At the RPBE level, hexagonal Nb5N6 in P6_3/mcm (remark: doubtful: the average over energy may be far from the value at the Fermi level itself, and can even change the other way) shows a near-Fermi-level density of states (DOS, window half-width ≈ 0.4 eV) of 0.294 states/eV per atom.
According to DFT (PBEsol), orthorhombic GaAlMg14 in Amm2 has a near-Fermi-level density of states (DOS, window half-width ≈ 0.4 eV) of 0.390 states/eV per atom.
According to DFT-LDA, trigonal WTaSe4 in P-3m1 (-0.5% (0001) biaxial strain) has a near-Fermi-level density of states (DOS, window half-width ≈ 0.4 eV) of 0.360 states/eV per atom.
At the WC level, a sheet of NbCrS4 shows a near-Fermi-level density of states (DOS, window half-width ≈ 0.4 eV) of 0.392 states/eV per atom and a largest single-site spin moment (m_max) of 2.296 μB.
At the DFT (PBEsol) level, Ti2NbMoO8 in Pm (remark: doubtful) shows a near-Fermi-level density of states (DOS, window half-width ≈ 0.4 eV) of 0.411 states/eV per atom and a largest single-site spin moment (m_max) of 0.482 μB.
According to r2SCAN meta-GGA, orthorhombic RhRu11 in Pmm2 has a near-Fermi-level density of states (DOS, window half-width ≈ 0.4 eV) of 0.816 states/eV per atom.
According to DFT (PBEsol), trigonal Si6Ge5Sn in P3m1 (ε_[0001] = -1%, uniaxial) has a near-Fermi-level density of states (DOS, window half-width ≈ 0.4 eV) of 0.078 states/eV per atom, a strain energy E_s of 1.040 meV/atom and a uniaxial stress σ (positive in tension) of -1.487 GPa.
According to DFT (PBE), orthorhombic Ga2Mo2HfSc in Amm2 (ε_[010] = -3%, uniaxial) (remark: doubtful: the average over energy may be far from the value at the Fermi level itself, and can even change the other way) has a near-Fermi-level density of states (DOS, window half-width ≈ 0.4 eV) of 0.706 states/eV per atom.
At the DFT (PBEsol) level, cubic CrS2 in Fd-3m (-3% (001) biaxial strain) shows a near-Fermi-level density of states (DOS, window half-width ≈ 0.4 eV) of 0.693 states/eV per atom, a spin polarization ratio near the Fermi energy of 71.80 %, a largest single-site spin moment (m_max) of 2.172 μB, a strain energy E_s of 10.21 meV/atom and a ⟨σ_∥⟩ (tension positive) of -3.266 GPa.
According to GFN1-xTB (tight binding), trigonal MoNb3S7Se in P3m1 (remark: doubtful: it relaxed to a cell whose proportions differ from the given one's by over 8%) has a near-Fermi-level density of states (DOS, window half-width ≈ 0.4 eV) of 0.741 states/eV per atom.
At the r2SCAN meta-GGA level, W3MoGeSi7 in Pm (-2% biaxial strain in the (010) plane) shows a near-Fermi-level density of states (DOS, window half-width ≈ 0.4 eV) of 0.100 states/eV per atom and a ⟨σ_∥⟩ (tension positive) of -13.30 GPa.
According to DFT (PBEsol), rhombohedral In in R-3m (remark: doubtful) has a near-Fermi-level density of states (DOS, window half-width ≈ 0.4 eV) of 0.415 states/eV per atom.
According to revPBE, tetragonal Ni8CoFe2Mn in P4/mmm has a near-Fermi-level density of states (DOS, window half-width ≈ 0.4 eV) of 0.843 states/eV per atom, a spin polarization ratio near the Fermi energy of -42.48 % and a largest single-site spin moment (m_max) of 3.110 μB.
According to PBE+D3(BJ), trigonal In4PbTe7 in P-3m1 (fixed PbBi4Te7 cell) has a near-Fermi-level density of states (DOS, window half-width ≈ 0.4 eV) of 0.321 states/eV per atom.
According to LAK, orthorhombic Mo3WN4 in Pmm2 has a near-Fermi-level density of states (DOS, window half-width ≈ 0.4 eV) of 0.528 states/eV per atom.
According to DFT-LDA, monoclinic B6N5P in Cm has a near-Fermi-level density of states (DOS, window half-width ≈ 0.4 eV) of 0.107 states/eV per atom.